First-principles data

- heavily doped β-Ga2O3 (C2/m) in which Ta occupies 1.67% of the Ga positions (N_Ta = 6.3×10²⁰ cm⁻³), periodic array of neutral dopants, site beside 6 O, at the undoped r2SCAN lattice: r2SCAN (remark: the same calculation in HSE06 missed its lab check) SOC-induced change in the optical effective mass (undoped host, rigid-band approximation, same electron concentration) 0.0 %
- (101) surface of α-cristobalite SiO2 bearing 2.4 trimethylsiloxy and 2.4 OH groups per square nanometer, O atom (in a molecule with no bond to the surface; bonded to H and C; donating an H bond to O) of intact adsorbed acetylacetone (enol), adsorbed at an areal density of 0.61/nm²: HSE06 ΔSCF on r²SCAN+rVV10 geometries (remark: its lab check passed, but had no case like this; one of several forms of this termination; at best metastable, as a reacted form is lower) oxygen 1s ionisation energy referred to the adsorbate-free surface's vacuum level after calibration against a single measured line 538.46 eV, EB(O 1s) − EB(substrate O 1s) 1.23 eV
- Ag impurity at the bcc Mo Σ7 (321)[-111] symmetric tilt GB, on the Mo site under the strongest compression, 1 solute/0.93 nm²: r2SCAN (remark: this method missed its lab check) E_seg vs. substitutional solute in bulk Mo (E_seg < 0: segregation favored) -0.77 eV
- amorphous InGaZnO4 of low density (5.53 g/cm³), O atom (bonded to 1 In and 2 Ga; 3.22 Å from the defect) at interstitial H (charge -1; as a hydroxyl; nearest metals Ga at 2.4 Å, Zn at 2.5 Å, Ga at 2.7 Å, In at 2.9 Å and Zn at 3.0 Å): LAK on r²SCAN geometries (remark: such values missed their lab check; a learned potential made the glass; metals trap two of the electrons, and in HSE06 such forms are almost never as stable as charge +1; includes a lasting rearrangement of the glass) C_Q(¹⁷O) 5.39 MHz